Q: What does DFT (r2SCAN) give for CsLiNaS₄Ta [I-4, tetragonal] (P = 1 GPa) (remark: without LO-TO splitting)?
A: The highest Γ-point phonon frequency is 441 cm⁻¹.

Task: estimate the DFT (PBEsol) result for Co₃CuTi₂ [R-3m, rhombohedral].
Answer: near-Fermi-level density of states (DOS, window half-width ≈ 0.2 eV) 1.415 states/eV per atom, spin polarization near E_F -31.41 %, Voigt–Reuss–Hill shear modulus 91.40 GPa, Hill Young's modulus E_H 236.8 GPa, single-crystal elastic constant C11 344.1 GPa and single-crystal elastic constant C12 147.7 GPa

Task: estimate the hybrid DFT (HSE06) result for BSi2As [I-42d] (+1.5% biaxial strain in the (001) plane, other dimensions held).
Answer: computed band-gap energy 0.65 eV

Q: What does rSCAN give for LiRhSiTi [F-43m, cubic]?
A: The computed band-gap energy is 1.22 eV.

Task: estimate the DFT (PBEsol) result for AlGa₂N₅Sb₂ [R3m, rhombohedral].
Answer: computed band-gap energy 0.00 eV

Task: estimate the hybrid DFT (HSE06) result for MgRb₂S₄Si [I-42m, tetragonal].
Answer: computed band-gap energy 4.65 eV

Q: What does DFT (r2SCAN) give for IMgO₆Tl [P312, trigonal] (P = 4 GPa)?
A: The lowest zone-center optical phonon frequency (negative if imaginary) is 95.08 cm⁻¹.

Task: estimate the DFT (PBEsol) result for CuAu-ordered In₀.₅Ga₀.₅P (remark: doubtful: two programs disagree under PBEsol).
Answer: lattice thermal conductivity (κ_xx + κ_yy + κ_zz)/3 at 300 K 56.03 W/(m K) and Tr(κ_L)/3 at 300 K with zero isotopic mass variance 58.11 W/(m K)

Task: estimate the DFT (r2SCAN) result for CsY2TlSe4 [P-6m2] (+1% uniaxial strain along [0001], other dimensions held).
Answer: strain energy E_s 0.711 meV/atom and applied uniaxial stress (σ > 0 for tension) 0.736 GPa

Task: estimate the MACE-MPA-0 (machine-learned potential) result for BiNa₂SbSe₄ [P2/m, monoclinic].
Answer: lowest zone-center optical phonon frequency (negative if imaginary) 28.20 cm⁻¹

Q: What does HSE06+D3 give for SSeSi [Ima2, orthorhombic] ((010) plane strained biaxially by +2%) (remark: without LO-TO splitting)?
A: The highest Γ-point phonon frequency is 591 cm⁻¹.

Task: estimate the DFT (r2SCAN) result for Be₃HgTe₄ [P-43m, cubic] ((110) plane strained biaxially by -1.5%) (remark: doubtful).
Answer: average high-frequency dielectric constant 8.209 and zero-frequency electronic refractive index (directional average) 2.865

Task: estimate the MACE-MPA-0 (machine-learned potential) result for Al₄As₂GaN₃ [R3m, rhombohedral].
Answer: lowest zone-center optical phonon frequency (negative if imaginary) 30.29 cm⁻¹

Q: What does r²SCAN+rVV10 give for F₆KLiZr [P312, trigonal] (remark: doubtful)?
A: The direction-averaged hole mass m_h (harmonic mean) is 6.918 mₑ.

Task: estimate the DFT (PBEsol) result for BaCdF4 [Cmcm].
Answer: E_form -2.96 eV/atom

Task: estimate the r²SCAN+D3(BJ)-ATM result for NbSnZr [I4/mmm, tetragonal] (+3% (110) biaxial strain, out-of-plane dimension fixed).
Answer: computed band-gap energy 0.00 eV

Task: estimate the rVV10 result for F₄MoN₂ [P-1, triclinic].
Answer: largest atomic spin magnetic moment 1.197 μB

Task: estimate the DFT (r2SCAN) result for ordered Nb₀.₅Ta₀.₅Al₃ [C2/m, monoclinic].
Answer: density ρ 5.761 g/cc, mean NN distance 2.709 Å, lattice constant a 9.363 Å, cell length b 3.835 Å, c-axis length 7.669 Å and β (conventional cell) 114.2 degrees

Task: estimate the DFT (r2SCAN) result for Au₂Hf₂PdPt₃ [C222, orthorhombic].
Answer: E_form -0.89 eV/atom

Q: What does PET-MAD-S 1.6+D3(BJ) (machine-learned potential) give for Sn2GeSSe5 [P3m1]?
A: The Voigt–Reuss–Hill shear modulus is 17.87 GPa, the Hill Young's modulus E_H is 46.31 GPa, the single-crystal elastic constant C11 is 105.0 GPa, the single-crystal elastic constant C12 is 46.47 GPa, the single-crystal elastic constant C13 is 14.55 GPa and the single-crystal elastic constant C33 is 37.59 GPa.

Task: estimate the PET-OMat-S (machine-learned potential) result for CLiTi₂ [R3m, rhombohedral].
Answer: K_0 62 GPa

Task: estimate the PET-MAD-S 1.6 (machine-learned potential) result for AsMgPSi [I2₁2₁2₁, orthorhombic] (remark: without LO-TO splitting).
Answer: highest Γ-point phonon frequency 451 cm⁻¹

Task: estimate the DFT (PBEsol) result for YScZn6 [P4/mmm].
Answer: near-Fermi-level density of states (DOS, window half-width ≈ 0.2 eV) 0.312 states/eV per atom

Task: estimate the DFT (r2SCAN) result for Cu2CdHfS2Se2 [Fmm2] (remark: without LO-TO splitting).
Answer: highest Γ-point phonon frequency 357 cm⁻¹

Task: estimate the DFT (r2SCAN) result for SnGe5 [P-4m2].
Answer: lattice constant a 4.122 Å, c-axis length 17.51 Å, density ρ 5.380 g/cc and mean NN distance 2.514 Å

Q: What does DFT (PBEsol) give for Pt2Pd3 [I4/mmm] (+1.5% biaxial strain in the (110) plane)?
A: The lowest zone-center optical phonon frequency (negative if imaginary) is 58.39 cm⁻¹.

Task: estimate the Stillinger-Weber (force field) result for Zn2STe [P3m1] (+3% uniaxial strain along [0001], other dimensions held).
Answer: strain energy E_s 8.169 meV/atom and applied uniaxial stress (σ > 0 for tension) 3.546 GPa

Q: What does revTPSS give for Al₄CaCd [F-43m, cubic]?
A: The near-Fermi-level density of states (DOS, window half-width ≈ 0.2 eV) is 0.490 states/eV per atom.

Task: estimate the DFT (PBEsol) result for strontium orthoplumbate [Pbam, orthorhombic].
Answer: lowest zone-center optical phonon frequency (negative if imaginary) 68.20 cm⁻¹, lattice thermal conductivity (κ_xx + κ_yy + κ_zz)/3 at 300 K 6.416 W/(m K) and Tr(κ_L)/3 at 300 K with zero isotopic mass variance 6.429 W/(m K)

Task: estimate the PET-OMat-S (machine-learned potential) result for CsErS₂ [R-3m, rhombohedral] (+2.4% (0001) biaxial strain, out-of-plane dimension fixed).
Answer: lowest zone-center optical phonon frequency (negative if imaginary) 47.71 cm⁻¹

Q: What does HSEsol give for O₆SbTeTl [P312, trigonal] (+2% (0001) biaxial strain, out-of-plane dimension fixed)?
A: The computed smallest valence-to-conduction band gap at the same k-point is 2.880 eV.

Task: estimate the r²SCAN+D3(BJ) result for ZrSn2S2Se4 [P3m1] (+2.4% uniaxial strain along [0001], other dimensions held) (remark: without LO-TO splitting).
Answer: highest Γ-point phonon frequency 324 cm⁻¹